Calculated properties

| Formula | Case | Method | Remark | Binding energy of the Cu 2p3/2 photoemission line (zero at the Fermi level, calibrated using one measured line) [eV] | Cu 2p3/2 relative binding energy (substrate line set to zero) [eV] | Cu 2p3/2 core-level shift excluding final-state screening, relative to the same line of the substrate [eV] | Cu 2p3/2 final-state shift vs. the substrate line [eV] |
|---|---|---|---|---|---|---|---|
| clean Cu(111) | surface Cu atom (bonded to 9 Cu, and to Si of the adsorbate; 0.1 Å above the adsorbate-free surface's top heavy atom) beside reacted Si2Cl6 (split into Cl5Si2 (on Cu) and Cl (on Cu)), surface concentration Γ = 1.14 nm⁻² | r2SCAN ΔSCF on r2SCAN+rVV10 geometries | its lab check passed, but had no case like this; other products may be lower | 932.64 | -0.16 | -0.25 | 0.09 |